Computed values

We ran r²SCAN on TlIn4Br3I2 (space group C2/m) and found that its mean electronic relative permittivity is 5.697 and its long-wavelength refractive index (mean over directions) is 2.387.

We ran DD-RSH-CAM on CdBeSe2 (space group C2, #5) and found that its calculated band gap is 2.91 eV.

We ran r²SCAN on Al5P3As2 (space group R3m) and found that its mean electron mass is 0.33 m_e.

We ran HSE on TlS3Cl (space group R3m, #160) and found that its calculated smallest direct gap is 2.937 eV.

We ran HSE on Ni2AgTa (space group I4/mmm, #139) (remark: without LO-TO splitting) and found that its top optical phonon is 229 cm-1.

We ran PET-MAD-S 1.6 (machine-learned potential) on GaRu3Sc2 (space group Cmmm, #65) (remark: without LO-TO splitting) and found that its top optical phonon is 273 cm-1.

We ran DD-PBE0 on CdZn5S4Se2 (space group P3m1) and found that its calculated smallest direct gap is 2.636 eV.

We ran HSE06+D3(BJ) on tin diselenide (space group R-3m, #166) (remark: doubtful: it includes the strain energy of another functional's geometry) and found that its energy relative to the octahedral (1T) structure is 9.57 meV/atom.

We ran HSE on BiY6O12 (space group R-3, #148) and found that its lowest optical phonon at the zone centre (negative if imaginary) is 71.30 cm⁻¹.

When Al3Sb2As (space group Cm, #8) is calculated with evGW0@PBEsol, the calculated smallest direct gap is 1.376 eV.

We ran HSE on SiMoO5 (space group C2/c) and found that its calculated band gap is 3.07 eV.

When MgZnO2 (space group Pmn21) (-0.8% biaxial strain in the (001) plane) is calculated with PBEsol on HSE06 bands + spin-orbit coupling, the electron mobility at 300 K (mean over directions) is 246.7 cm²/(V s), the electron mobility at 300 K (in the strained plane, on average) is 254.4 cm²/(V s) and the electron mobility at 300 K (normal to the strained plane) is 231.2 cm²/(V s).